DFT results

According to v2-sregTM, CsMg2Cd2As3 [Pmmm] has a theoretical band-gap energy of 0.9 eV. According to HSE06+D3, Sr2CaI6 [C2/m, monoclinic] has a theoretical band-gap energy of 4.7 eV. At the HSE06@PBE level, La4SeS3O4 [Cm, monoclinic] (at p = 4 GPa) shows a theoretical band-gap energy of 2.1 eV. At the DFT-PBEsol level, W3Mo2Ru5 [P4/mmm, tetragonal] shows a theoretical band-gap energy of 0.0 eV. According to DFT-HSE06, Hg2TeS [P1] has a theoretical band-gap energy of 1.2 eV. At the DD-r2SCANH level, Ga4Se3S [P1] (Cm order with 39% unlike pairs) shows a theoretical band-gap energy of 2.5 eV. At the HSE06+D3 level, C16H11BrO [P2_1/c, monoclinic] shows a theoretical band-gap energy of 2.7 eV. At the DFT-PBEsol level, CuPO3 [P4_2/mnm, tetragonal] (remark: doubtful) shows a theoretical band-gap energy of 0.4 eV. According to TM, Ti8AgPdZn2 [I4/mmm, tetragonal] has a theoretical band-gap energy of 0.0 eV. According to GLLB-SC, α-PbO [P4/nmm, tetragonal] (under uniaxial strain of +1% in the [100] direction) has a theoretical band-gap energy of 2.5 eV. As measured, unstrained PbO (litharge (α, tetragonal), P4/nmm) has a band gap of 1.9 eV. According to DFT-HSE06, Cd2Zn2SeTe3 [P3m1, trigonal] has a theoretical band-gap energy of 1.1 eV. According to DFT-HSE06, Sc2GeTe4 [C2/m, monoclinic] has a theoretical band-gap energy of 0.8 eV. According to SOGGA, AuCu2S2 [I4/mmm, tetragonal] (at the lattice parameters of AuAg2S2) has a theoretical band-gap energy of 0.0 eV. At the DFT-PBEsol level, CuBiO2 [P2_1/m, monoclinic] (ε_biax = -2.25% in the (001) plane) shows a theoretical band-gap energy of 0.7 eV. At the HISS level, BiI3-type FeCl3 (remark: not the ground state) shows a theoretical band-gap energy of 3.6 eV. According to DFT-HSE06, Rb3KMg2Pb2 [Pm, monoclinic] (remark: doubtful: the gap is so narrow that the bands may be crossed or inverted) has a theoretical band-gap energy of 0.1 eV.